DFT results

ZrV$_5$C$_6$ (P4/mmm), lattice fixed to that of ZrTi$_5$C$_6$ / HSE06 / theoretical band gap: 0.00 eV
Zr$_4$AlC$_2$As (P-6m2) / HSE06 / volume per atom: 16.8 Å3/atom